Computed values

Formula; Case; Method; Remark; Mean deviation of the initial-state 1s binding energy from the all-oxygen average for the 9 oxygen atoms bonded to 1 In, 1 Ga and 2 Zn [eV]; O 1s XPS binding energy shift from the all-O average (initial-state approximation, mean of the 5 sites bonded to 1 In and 3 Zn) [eV]
amorphous InGaZnO4 (cooled at 270 K/ps); 96 O atoms, defect-free, quenched sample 1; DFT-r2SCAN; "not checked against measurements; a learned potential made the glass"; 0.17; 0.15